Computed values

B₄Mn₂Mo (Immm) by PBE, from the Fermi surface -> direction-averaged plasma frequency 4.14 eV
Ca4Ga3Te (Cmcm) by r2SCAN, from the Fermi surface -> direction-averaged plasma frequency 2.71 eV
BPd₆Tl₂ (Fm3̄m) by r2SCAN, from the Fermi surface -> direction-averaged plasma frequency 4.16 eV
Pd3Pb (Pm-3m) by r2SCAN, from the Fermi surface -> direction-averaged plasma frequency 1.79 eV